Computed values

amorphous InGaZnO4, O atom (bonded to 1 In and 3 Zn; 3.61 Å from the defect) at an O vacancy holding one H (charge -1; as H on metal; the missing O was bonded to 2 Ga and 1 Zn; nearest metals Ga at 1.6 Å, Zn at 1.6 Å, Ga at 1.9 Å, Zn at 3.6 Å and Ga at 3.8 Å); HSE06 on r²SCAN geometries (remark: such values missed their lab check; a learned potential made the glass; metals trap two of the electrons, and in HSE06 such forms are almost never as stable as charge +1; includes a lasting rearrangement of the glass); oxygen-17 quadrupolar coupling C_Q 0.89 MHz